First-principles data

DFT-PBEsol run on BaO6Cl2 in Fdd2 finished: formation energy per atom = -0.91 eV per atom [measured: BaO6Cl2 (phase not stated): formation enthalpy -184.4 kcal/mol (298 K)]
DFT (r2SCAN) run on BiIn3S6 in #11 finished: hole conductivity effective mass (directional harmonic mean) = 3.372 m_0
DFT-PBEsol run on Mg3Zn2Sn in #123, neutral zinc-site vacancy, supercell size: 54 atoms (remark: doubtful) finished: density of electronic states g(E) within roughly 0.4 eV on either side of the Fermi level = 0.339 states/eV per atom
DFT (LDA) run on CrPt2Ni in #123 finished: density of electronic states g(E) within roughly 0.4 eV on either side of the Fermi level = 1.227 states/eV per atom, DOS spin polarization near E_F = 62.03 %, maximum spin magnetic moment on a single atom = 2.645 μ_B
r2SCAN+SOC run on AgSnBi in R-3m (remark: doubtful: it includes the strain energy of another functional's geometry) finished: formation energy per atom = 0.10 eV per atom
PET-OMAD-S (machine-learned potential) run on Ca3Mg4Y2 in #164 finished: formation energy per atom = -0.03 eV per atom
vdW-DF2 run on YScAl2N4 in #10, neutral yttrium-site vacancy, supercell size: 32 atoms (remark: doubtful: the moment doesn't fit the electron count, so bands are partly filled on this k-mesh) finished: total spin moment per cell = 2.419 μ_B, maximum spin magnetic moment on a single atom = 0.283 μ_B
DFT-PBEsol run on Co11PbSi4 in #221 (remark: doubtful: the cell and its end members may not have kept one structure) finished: alloy formation enthalpy from the Pm-3m parent compounds Co11Si5 and Co11Pb5 = 107.1 meV per atom
mTASK run on HfPd2In, (110) film, about 10 Å thick, with Mg for the outermost In finished: density of electronic states g(E) within roughly 0.2 eV on either side of the Fermi level = 0.478 states/eV per atom
DFT (r2SCAN) run on SnSi3C2Ge2 in Fmm2, neutral Ge-on-Sn antisite, 32-atom cell (remark: doubtful: the cells may differ in a second way, such as a distortion that only some of them made, so their differences needn't come from the stated change) finished: density of electronic states g(E) within roughly 0.4 eV on either side of the Fermi level = 0.195 states/eV per atom
DFT-PBEsol run on Ca3Co4Ga2(001) in #12, 7.7 Å thick film finished: maximum spin magnetic moment on a single atom = 1.164 μ_B
DFT (LDA) run on NaIn2BiI6 in #146, neutral iodine-site vacancy (site 1 of 2), supercell size: 30 atoms finished: theoretical energy gap between occupied and unoccupied states = 0.343 eV